Simulation summary

Calculations on the (10-11) surface of Rh4Cu (space group R-3m) (6.9 Å film) with HSE06 yield a WF of 4.49 eV.